formula	space group	system	method	remark	result
Ca5Zn4Ge	-	(110) film, about 10 Å thick (on the ordered crystal's own axes), with Sr for the outermost Ca	HSE06 hybrid DFT	-	density of states within about 0.2 eV of the Fermi level 0.601 states/eV per atom
V6CrOsRu4	Immm	-	PET-OMat-S (machine-learned potential)	-	shear modulus (Hill average) 100.4 GPa; Young's modulus (Hill average) 264.6 GPa; highest zone-centre vibration of the computed cell 292.5 cm⁻¹; energy of mixing from V6CrRu5 and V6CrOs5 in the Immm structure -2.792 meV/atom; Poisson's ratio (Hill average) 0.318; longitudinal speed of sound in a polycrystal 6.183 km/s
La₂Zn₆Ge₃	P6̄2m, no. 189	In_Zn center (7-fold site), on 1 of 18 sublattice sites	DFT (PBEsol)	-	density of states within about 0.4 eV of the Fermi level 0.229 states/eV per atom
NaBi₂NbO₆	P2₁/c, no. 14	(010) slab, film thickness 12.1 Å	HSE06 hybrid DFT	-	electron affinity 2.53 eV
Ag₄Cd₂SiGeS₄Se₄	Amm2, no. 38	-	DFT (PBEsol)	-	volume 23.6 Å³/atom
LaCo₂BP	I4mm, no. 107	neutral v_P center, 25-atom host supercell	r2SCAN meta-GGA	-	density of states within about 0.4 eV of the Fermi level 0.599 states/eV per atom
Cd₂ZnSeTe₂	P3m1, no. 156	S_Te center (site 3 of 4), on 1 of 16 sublattice sites	HSE06 hybrid DFT	doubtful: it includes the strain energy of another functional's geometry	substitution energy -0.39 eV
MgSnBr₆	R3̄, no. 148	-	r2SCAN meta-GGA	-	mean electron mass 0.49 m_e
AgTaCl₆	R3̄, no. 148	-	DD-r²SCANH	-	computed widest gap near the Fermi level 3.703 eV; computed gap between filled and empty levels 3.703 eV
La₃Te₂S	P3̄m1, no. 164	(112̄0) slab, film thickness 8.6 Å	DFT (PBEsol)	-	density of states within about 0.2 eV of the Fermi level 0.693 states/eV per atom
Pd₂P	P31m, no. 157	-	AM05	-	density of states within about 0.4 eV of the Fermi level 0.507 states/eV per atom
La₂IrRh₃Ga₄	C222, no. 21	Y_La center, on 1 of 6 sublattice sites	r²SCAN+SOC	-	density of states within about 0.4 eV of the Fermi level 0.474 states/eV per atom
NiSnSb	Pmn2₁, no. 31	(100) slab, film thickness 10.3 Å	DFT (PBEsol)	-	surface energy 1.04 J/m2
Sr₂CaPbSe₄	P2/m, no. 10	neutral v_Sr center (site 2 of 2), 32-atom cell, μi = μi(pure element)	vdW-DF-cx	doubtful: it includes the strain energy of another functional's geometry	defect formation energy 6.65 eV
Ba₄MgCuGe₄O₁₄	P4̄, no. 81	-	DFT (PBEsol)	doubtful	hole mass (harmonic mean over directions) 3.528 m_e
Sc₃PtAu₂In₃	P31m, no. 157	Ni_Au center, on 1 of 6 sublattice sites	r2SCAN meta-GGA	-	lattice constant a 7.569 Å; lattice constant c 3.588 Å; mean distance from the doped site to its 9 nearest neighbours 2.807 Å; change in volume per atom -1.115 %